According to r2SCAN, SrMg₃Si₂ (strontium magnesium silicide) (C2/m, monoclinic) (temp. 600 K) has a median mean free path of heat-carrying phonons of 16 nm, a median v_g (heat carriers) of 3.3 km s⁻¹ and a median relaxation time τ of the heat carriers of 4.4 ps.